DFT results

## bare (0001)-oriented β-Si3N4 surface, surface Si atom (bonded to 3 N, and to C of the adsorbate; 0.2 Å below the adsorbate-free surface's top heavy atom; one of 2 alike) beside reacted Pt(MeCp)Me3 (split into C9H15Pt (on N and Si) and H (on N)), coverage 0.67 per nm²
r²SCAN on r²SCAN+rVV10 geometries results
remark: the surface is metastable, as it has a lower form; other products may be lower
Bader charge of Si (ground state): 3.01 e
Bader charge of Si (with the core hole, counting its charge): 2.74 e
range of the initial-state Si 2p3/2 shifts over the like atoms (highest less lowest): 0.19 eV

## amorphous 1:4:1 indium-gallium-zinc oxide, O atom (bonded to 1 In and 2 Ga; 2.60 Å from the defect) at interstitial H (charge -1; as H on metal; nearest metals In at 1.9 Å, Ga at 1.9 Å, Zn at 2.6 Å, Ga at 2.8 Å and Zn at 3.1 Å)
HSE06 on r²SCAN geometries results
remark: such values missed their lab check; a learned potential made the glass; usually not the lowest form at this charge; includes a lasting rearrangement of the glass
quadrupole coupling C_Q of ¹⁷O: 4.99 MHz

## rhombohedral LaAlO3, F_i migration, path: the lowest for long-range travel within one plane, charge +1
GGA-PBEsol results
remark: depends on the cell's size; not checked against measurements
migration barrier: 2.03 eV

## 2H-WSe2, substitutional Cl on the Se site next to substitutional Cl on the Se site, 2H polytype, at the measured lattice, charge -1, C2v but nearly D3h symmetry, local vibrational mode: the only one, in a phonon gap
RPBE results
remark: its lab check passed, but had no case like this
harmonic wavenumber: 151 cm-1

## pre-reaction complex of the gas-phase ligand exchange PtCl2(CO)2 + In(CH3)3 → Pt(CH3)Cl(CO)2 + In(CH3)2Cl, singlet
ωB97X-D3(BJ) results
Pt-Cl distance (bond that the reaction breaks): 2.30 Å
Pt-Cl Mayer bond order (bond that the reaction breaks): 0.69
In-C distance (bond that the reaction breaks): 2.17 Å
In-C Mayer bond order (bond that the reaction breaks): 0.99
Pt-C distance (bond that the reaction forms): 3.30 Å
Pt-C Mayer bond order (bond that the reaction forms): 0.07

## the reaction Ru(acac)2(CO)2* → Ru(CH3C(O)CHC(CH2)O)(acac)(CO)2* + H* on Ru(10-15) precovered with 10.6 B per nm², 1.69 nm² cell, acac: acetylacetonate
harmonic transition-state theory on r²SCAN+rVV10//rev-vdW-DF2 results
remark: the same calculation in rev-vdW-DF2 missed its lab check on clean surfaces' barriers; the search may have missed a lower arrangement of the layer; may be too fast, as any rise to the separated fragments isn't counted
log10 of the reaction probability per collision from the gas (300 °C): 0.0

## interstitial H near the interface of Si3N4 on the polar faces of GaN, 2.7 Å into the amorphous Si3N4 from interface 1, the Ga face, (0001), of GaN against Si3N4, bonded to 1 N at charge +2, bonded to 1 Si at charge -1
HSE results
remark: one site in one model; the defect moves or rebonds away from this site; the H stays a proton, with its electrons on the stack's own atoms; this method missed its lab check
effective correlation energy U (charge +1): 3.42 eV

## atomic Br adsorbed on Si-terminated TaSi2(10-12) precovered with 7.9 Br per nm², 1.53 nm² cell
RPBE//rev-vdW-DF2 results
remark: the same calculation in rev-vdW-DF2 missed its lab check on clean surfaces; the surface itself rearranges; the layer rearranges into a higher form than its reference, and a lower one may exist; an adsorbed state may be short-lived; the layer has a lower arrangement that the search missed; may include a further rebuilding of the surface
adsorption energy (negative if bound): -0.75 eV
change in adsorption energy from the clean surface (positive if weaker): 1.88 eV